We ran ωB97X-D3(BJ) on the reactant complex of the gas-phase protolysis Hf(N(CH3)2)4 + CH3CH(CH3)OH → Hf(CH3CH(CH3)O)(N(CH3)2)3 + HN(CH3)2 (singlet) and found that its length of the Hf–N bond that is cleaved in the reaction is 2.10 angstrom, its MBO of the Hf–N bond that breaks in the reaction is 0.88, its length of the H–O bond that is cleaved in the reaction is 0.97 angstrom, its MBO of the H–O bond that breaks in the reaction is 0.90, its r(Hf–O) for the bond made in the reaction is 2.44 angstrom and its bond order (Mayer) of the Hf–O bond formed on going from reactants to products is 0.28.